LDA (VWN) predicts that Pt2Sn3 in P63/mmc has a D(E) averaged from about 0.4 eV below to about 0.4 eV above EF of 0.338 states/eV per atom.

revTPSS gives a neutral In vacancy in InAl5 in C2/m (36-atom cell) a D(E) averaged from about 0.4 eV below to about 0.4 eV above EF of 0.425 states/eV per atom.

PBEsol gives Ir substituting for Ru in Co3Ru in P63/mmc (1 in 6) a D(E) averaged from about 0.4 eV below to about 0.4 eV above EF of 1.421 states/eV per atom, a spin polarization near the Fermi level of 14.94 %, a total magnetization of the cell of 19.23 Bohr magnetons and a largest single-site spin moment (m_max) of 1.024 Bohr magnetons.

PBEsol gives the neutral boron vacancy in B1 C2 Sc2 in I4/mmm (under -0.75% of biaxial strain in the (001) plane, 25-atom cell) a D(E) averaged from about 0.4 eV below to about 0.4 eV above EF of 0.368 states/eV per atom.

LDA predicts that Co1 Nb3 Ni7 in Cm has a D(E) averaged from about 0.4 eV below to about 0.4 eV above EF of 0.678 states/eV per atom.

PBE predicts that nitrogen replacing oxygen (6-fold site) in Cu2 O3 Sr1 in Pmmn (16.7% N) has a D(E) averaged from about 0.4 eV below to about 0.4 eV above EF of 0.382 states/eV per atom.

PBE gives C3 Ge2 Si4 Sn1 in P3m1 a D(E) averaged from about 0.4 eV below to about 0.4 eV above EF of 0.148 states/eV per atom.

PBEsol predicts that B3 Ru7 in P6₃mc has a D(E) averaged from about 0.4 eV below to about 0.4 eV above EF of 0.859 states/eV per atom.